Computed values

Au5GaZn (space group Cmcm) | r²SCAN | minimum gold–gallium bond distance d_min: 2.47 Å | minimum gold–zinc bond distance d_min: 2.70 Å
Ga2Rb2Se3 (space group C2/m) | r2SCAN+rVV10 | smallest gallium–gallium separation d_min: 2.44 Å | minimum gallium–selenium bond distance d_min: 2.48 Å | minimum rubidium–selenium bond distance d_min: 3.29 Å
BiCdFO2 (space group P21/m) | r2SCAN+rVV10 | minimum bismuth–oxygen bond distance d_min: 2.07 Å | minimum cadmium–fluorine bond distance d_min: 2.15 Å
AsFe2NPu (space group Cmcm) | r²SCAN | minimum iron–nitrogen bond distance d_min: 1.94 Å | minimum iron–arsenic bond distance d_min: 2.42 Å | minimum plutonium–nitrogen bond distance d_min: 2.56 Å
Fe3Si4Zr2 (space group Cmce) | r²SCAN | minimum iron–silicon bond distance d_min: 2.32 Å | minimum zirconium–silicon bond distance d_min: 2.78 Å
Br7Ga2Hg2 (space group Cm) | r2SCAN+rVV10 | minimum gallium–bromine bond distance d_min: 2.28 Å | smallest mercury–mercury separation d_min: 2.76 Å
Cs2CuF6Li (space group P-3m1) | r²SCAN | minimum copper–fluorine bond distance d_min: 1.90 Å | minimum lithium–fluorine bond distance d_min: 2.01 Å | minimum cesium–fluorine bond distance d_min: 3.12 Å
F6FrNiTl (space group Imma) | r2SCAN+U | minimum nickel–fluorine bond distance d_min: 1.95 Å | minimum thallium–fluorine bond distance d_min: 2.15 Å | minimum francium–fluorine bond distance d_min: 3.16 Å
NaAmO2 (space group I41/amd) | r²SCAN | minimum americium–oxygen bond distance d_min: 2.34 Å | minimum sodium–oxygen bond distance d_min: 2.38 Å
HgS (space group Pm-3n) | r2SCAN+rVV10 | minimum mercury–sulfur bond distance d_min: 2.57 Å
AuBaZn2 (space group R3m) | r²SCAN | minimum gold–zinc bond distance d_min: 2.62 Å | smallest zinc–zinc separation d_min: 2.65 Å | minimum barium–zinc bond distance d_min: 3.30 Å
Al8La7O24Sc (space group Pm-3m) | r²SCAN | minimum aluminum–oxygen bond distance d_min: 1.87 Å | minimum scandium–oxygen bond distance d_min: 2.62 Å | minimum lanthanum–oxygen bond distance d_min: 2.65 Å
Fe5Co3 (space group P2/m) | r²SCAN | minimum iron–cobalt bond distance d_min: 2.43 Å
La12Ni6O25 (space group C222) | r2SCAN+U | minimum nickel–oxygen bond distance d_min: 1.94 Å | minimum lanthanum–oxygen bond distance d_min: 2.30 Å
Al3GaLa2 (space group Pmm2) | r²SCAN | minimum gallium–aluminum bond distance d_min: 2.52 Å | smallest aluminum–aluminum separation d_min: 2.56 Å | minimum lanthanum–aluminum bond distance d_min: 3.36 Å | minimum lanthanum–gallium bond distance d_min: 3.37 Å
Cs3NbS2Te2 (space group Fmm2) | r2SCAN+rVV10 | minimum niobium–sulfur bond distance d_min: 2.25 Å | minimum niobium–tellurium bond distance d_min: 2.66 Å | minimum cesium–sulfur bond distance d_min: 3.44 Å
GaNb4Ni (space group P4/mcc) | r²SCAN | smallest gallium–gallium separation d_min: 2.50 Å | smallest nickel–nickel separation d_min: 2.50 Å | minimum niobium–nickel bond distance d_min: 2.61 Å
fenaksite (FeKNaO10Si4) | r2SCAN+U | minimum silicon–oxygen bond distance d_min: 1.58 Å | minimum iron–oxygen bond distance d_min: 2.00 Å | minimum sodium–oxygen bond distance d_min: 2.40 Å | minimum potassium–oxygen bond distance d_min: 2.73 Å
Pd3Ag2Au6 (space group C2/m) | r²SCAN | smallest gold–gold separation d_min: 2.82 Å | smallest palladium–palladium separation d_min: 2.84 Å | minimum palladium–silver bond distance d_min: 2.85 Å | minimum palladium–gold bond distance d_min: 2.85 Å
Ga3Hf4Ir (space group Pmm2) | r²SCAN | smallest gallium–gallium separation d_min: 2.51 Å | minimum iridium–gallium bond distance d_min: 2.62 Å | minimum hafnium–iridium bond distance d_min: 2.66 Å | minimum hafnium–gallium bond distance d_min: 2.74 Å
GaLiPd3 (space group Cmcm) | r²SCAN | minimum lithium–palladium bond distance d_min: 2.53 Å | minimum palladium–gallium bond distance d_min: 2.54 Å
NiPtRuV (space group Pmmm) | r²SCAN | minimum nickel–platinum bond distance d_min: 2.58 Å | minimum vanadium–ruthenium bond distance d_min: 2.58 Å
Ge7Ir3Sr (space group R-3c) | r²SCAN | minimum iridium–germanium bond distance d_min: 2.51 Å | minimum strontium–iridium bond distance d_min: 3.23 Å
Ga3Ir (space group Cmcm) | r²SCAN | minimum iridium–gallium bond distance d_min: 2.52 Å | smallest gallium–gallium separation d_min: 2.57 Å
Eu5Pt4 (space group Pnma) | r²SCAN | smallest platinum–platinum separation d_min: 2.74 Å | minimum europium–platinum bond distance d_min: 2.92 Å
CsMgNaO2 (space group C2/c) | r²SCAN | minimum magnesium–oxygen bond distance d_min: 2.00 Å | minimum sodium–oxygen bond distance d_min: 2.36 Å | minimum cesium–sodium bond distance d_min: 3.01 Å
Ir5MnTi4 (space group P4/mmm) | r²SCAN | minimum titanium–iridium bond distance d_min: 2.64 Å | minimum manganese–iridium bond distance d_min: 2.70 Å
CsCuZrS3 (space group Cmcm) | r²SCAN | minimum copper–sulfur bond distance d_min: 2.28 Å | minimum zirconium–sulfur bond distance d_min: 2.60 Å | minimum cesium–sulfur bond distance d_min: 3.48 Å
AcAtBi2O4 (space group P4/mmm) | r²SCAN | minimum bismuth–oxygen bond distance d_min: 2.28 Å | minimum actinium–oxygen bond distance d_min: 2.58 Å | minimum bismuth–astatine bond distance d_min: 3.76 Å
NiZr2Te4 (space group Cm) | r2SCAN+rVV10 | minimum nickel–tellurium bond distance d_min: 2.43 Å | minimum zirconium–tellurium bond distance d_min: 2.84 Å
La4ScTe5 (space group R-3m) | r2SCAN+rVV10 | minimum scandium–tellurium bond distance d_min: 2.99 Å | minimum lanthanum–tellurium bond distance d_min: 3.21 Å
Fr2GeCl4 (space group I4/mmm) | r2SCAN+rVV10 | minimum germanium–chlorine bond distance d_min: 2.63 Å | minimum francium–chlorine bond distance d_min: 3.52 Å